Computed values

RhNi₄Hf [F4̄3m]; r2SCAN meta-GGA; states at Fermi level with spin-orbit coupling 0.76 per eV per atom; cohesive energy with spin-orbit coupling 5.32 eV/atom
C₁₂H₂₈N₄O₂P₂ [P1̄]; HSE06 hybrid DFT; theoretical least direct gap 4.14 eV; theoretical band gap with spin-orbit coupling 4.02 eV
Al₅ZnRh₆ [Cmmm]; r2SCAN meta-GGA; electrons per atom (filled shells, Rh 4d) 8.5; band centre from the Fermi level (filled shells, Rh 4d) -3.20 eV; electrons per atom (filled shells, Zn 3d) 10; band centre from the Fermi level (filled shells, Zn 3d) -7.47 eV; electrons per atom (filled shells, Al 3p) 2.1; band centre from the Fermi level (filled shells, Al 3p) -4.56 eV
Zn₆Ca₅Sr [Cmmm]; r2SCAN meta-GGA; absorption of a small sphere in water (400 to 700 nm) 33 μm²/μm³; absorption of a small sphere in water (700 to 1350 nm) 7.4 μm²/μm³
C₁₄H₁₃NOS [P2₁]; r²SCAN+rVV10; energy of formation -0.02 eV per atom
MnKTe₂ [I4̄m2]; r²SCAN+rVV10; reflectance (450 nm) 21 %; reflectance (550 nm) 14 %; reflectance (633 nm) 6 %; reflectance (650 nm) 5 %
ZnAu₂Sb [R3̄m]; r2SCAN meta-GGA; resistivity times mean free path along worst axis 9.81 ×10⁻¹⁶ Ω m²
Ba₆S₂I₃Br [C2/m]; r²SCAN+rVV10; volume 37.0 Å³ per atom